B₂SO₆ in C2 by DFT (r2SCAN) => net spin moment 0.0 μ_B/atom
potassium titanium vanadium oxide (KTi₂VO₆) in Cmcm by r2SCAN+rVV10 => net spin moment 0.0 μ_B/atom
LaCN₂F in P2₁/m by DFT (r2SCAN) => net spin moment 0.0 μ_B/atom
nickel manganese sulfide (NiMnS₂) in P3̄m1 by DFT (r2SCAN) => net spin moment 0.8 μ_B/atom
AuBa₂O₂Cl in R3̄m by r2SCAN+rVV10 => net spin moment 0.0 μ_B/atom
aluminum antimonate in Cmmm by DFT (r2SCAN) => net spin moment 0.0 μ_B/atom
hafnium osmium silicide (HfOsSi) in Ima2 by DFT (r2SCAN) => net spin moment 0.0 μ_B/atom
SnSiS₃ in P2₁/c by DFT-PBE => net spin moment 0.0 μ_B/atom
MnPt2(CN)4 in P-1 by DFT-PBEsol => net spin moment 0.0 μ_B/atom
CdLi₂SiS₄ in Pc by HSEsol => net spin moment 0.0 μ_B/atom
NbAuZn intermetallic in P6₃/mmc by DFT (r2SCAN) => net spin moment 0.0 μ_B/atom
AuPS4 in P42/mcm by DFT (r2SCAN) => net spin moment 0.0 μ_B/atom
CsCu5S3 in Pmma by r2SCAN+rVV10 => net spin moment 0.0 μ_B/atom
CoSr₂O₂Cl₂ in I4/mmm by DFT (r2SCAN) => net spin moment 0.0 μ_B/atom
Na5Ni3F18 in C2 by hybrid DFT (HSE06) => net spin moment 0.0 μ_B/atom
NpO2(CO3) in Imm2 by r2SCAN+rVV10 => net spin moment 0.0 μ_B/atom
thallium chromium chloride (Tl₃CrCl₅) in P4bm by r2SCAN+U+rVV10 => net spin moment 0.0 μ_B/atom
carbon tetrachloride in I4̄2m by r2SCAN+rVV10 => net spin moment 0.0 μ_B/atom
thorium iridium boride (ThIr₂B₂) in Fddd by DFT-PBEsol => net spin moment 0.0 μ_B/atom
iron molybdenum oxide (FeMo₂O₇) in P1̄ by r2SCAN+U => net spin moment 0.4 μ_B/atom
calcium magnesium nickel boride (Ca₃MgNi₆B₂) in R3̄m by DFT (r2SCAN) => net spin moment 0.0 μ_B/atom
rubidium hexafluorophosphate in Fm3̄m by DFT (r2SCAN) => net spin moment 0.0 μ_B/atom
OsBe2 in Fd-3m by DFT (r2SCAN) => net spin moment 0.0 μ_B/atom
Sr2YOsO6 in P21/c by DFT (r2SCAN) => net spin moment 0.0 μ_B/atom
B₁₄Se₅ in Cm by r2SCAN+rVV10 => net spin moment 0.0 μ_B/atom
MnSeO₄·H₂O in C2/c by r2SCAN+U => net spin moment 0.0 μ_B/atom
lithium sulfide in Pnma by DFT-PBE => net spin moment 0.0 μ_B/atom
Tc3Rh in Pmmn by DFT (r2SCAN) => net spin moment 0.0 μ_B/atom
cesium lithium tin germanide (CsLi₂Sn₂Ge₂) in R3̄m by DFT (r2SCAN) => net spin moment 0.0 μ_B/atom
AlB2-type zirconium diboride by DFT-PBE => net spin moment 0.0 μ_B/atom
Tc6N in P-31m by DFT (r2SCAN) => net spin moment 0.0 μ_B/atom
bismuth oxyfluoride in R3̄m by r2SCAN+D4 => net spin moment 0.0 μ_B/atom